Calculated properties

## CN/Ru(101̄5)
r2SCAN+rVV10//rev-vdW-DF2 results
remark: the same calculation in rev-vdW-DF2 missed its lab check
energy of formation from CH₄(g), NH₃(g) and H₂(g): 0.92 eV

## CN/Mo(321)
r2SCAN+rVV10//rev-vdW-DF2 results
remark: the same calculation in rev-vdW-DF2 missed its lab check
energy of formation from CH₄(g), NH₃(g) and H₂(g): 0.47 eV

## fluorine-on-oxygen substitutional defect in InGaZnO₄ (amorphous, 270 K/ps cooling), O site originally coordinated by three Zn (1.89, 1.95, 2.10 Å) and one In (2.17 Å), EF at the CBM, referenced to ½F₂ and ½O₂
DD-PBE0 results
remark: a learned potential made the glass; not checked against measurements; one site in one model; includes a lasting rearrangement of the glass
formation energy in charge state -1: -0.72 eV